Formula	Space group	System	Functional	Remark	Specific surface energy [J/m^2]
orthorhombic LaO2	Immm	(0 1 0) surface plane, 13.2 Å thin film	PBEsol	-	0.57
Hf5CuZn4	P4/mmm	(101) surface, 9.5 Å film	vdW-DF3-opt2	doubtful: it includes the strain energy of another functional's geometry	2.18
trigonal Hf3NbAl2C2	P3m1	(11-20) surface plane, 4.8 Å thin film	MACE-MPA-0 (machine-learned potential)	-	2.13
trigonal Pd2CuAl3	P-3m1	(11-20) surface plane, 6.4 Å thin film	r²SCAN	-	1.32
tetragonal BaMnP	P4/nmm	(1 0 0) surface plane, 9.4 Å thin film	MS1	doubtful: it includes the strain energy of another functional's geometry	0.82
rhombohedral BaIr2PdGa4	R-3m	(11-20) surface plane, 10.6 Å thin film	BEEF-vdW	doubtful: it includes the strain energy of another functional's geometry	0.96
tetragonal Sc2Zr2Ag	I4/mmm	(1 1 0) surface plane, 9.0 Å thin film	SevenNet-l3i5 (machine-learned potential)	-	0.84
V2Mo	I4/mmm	(110) surface, 6.4 Å film	r2SCAN+SOC	-	2.81
orthorhombic CoGa2	Cmcm	(0 0 1) surface plane, 12.1 Å thin film	HISS	doubtful: it includes the strain energy of another functional's geometry	1.48
monoclinic Ti4Nb2CN5	C2/m	(1 0 0) surface plane, 4.5 Å thin film	HSE06	doubtful: it includes the strain energy of another functional's geometry	2.76
tetragonal Ti2WAl	P4/mmm	(1 1 0) surface plane, 11.4 Å thin film	rMS-RPBEl	doubtful: it includes the strain energy of another functional's geometry	2.33
tetragonal Rh5Zn	P4/mmm	(1 0 1) surface plane, 13.1 Å thin film	optB86b-vdW	doubtful: it includes the strain energy of another functional's geometry	2.60